DFT results

Compound; Case; Method; Remark; Result
few-layer WSe2 (N = 5) with AbA BcB CaC BcB AbA stacking; anion positions in capital letters, lowest atomic plane first; rev-vdW-DF2; "not checked against measurements; sensitive to the choice of valence shells"; Eb per interface 22.48 meV/Å^2
bilayer of GaSe-type GaInSe2 (Se-Ga-In-Se from the bottom) on SnSe2 sliding from AbC AbbA to AbC BccB stacking; stacking order: bottom → top, anions: uppercase, in-plane lattices: strained to match; rev-vdW-DF2; "not checked against measurements; sensitive to the choice of valence shells"; "interlayer binding energy (in AbC AbbA stacking) 17.20 meV/Å²; sliding barrier out of AbC AbbA stacking 24.95 meV per unit cell; sliding energy barrier per unit area out of AbC AbbA stacking 1.923 meV/Å^2; ΔE_slide out of AbC BccB stacking 14.57 meV per unit cell; peak interlayer shear stress (out of AbC AbbA stacking) 405 MPa"
6L WS2 stacked AbA CaC AbA CaC AbA BcB; anion positions in capital letters, lowest atomic plane first; r2SCAN+rVV10; not checked against measurements; Eb per interface 22.39 meV/Å^2
AbA BcB CbC AcA polytype of 4-layer MoSe2; anion positions in capital letters, lowest atomic plane first; rev-vdW-DF2; "not checked against measurements; sensitive to the choice of valence shells"; Eb per interface 22.74 meV/Å^2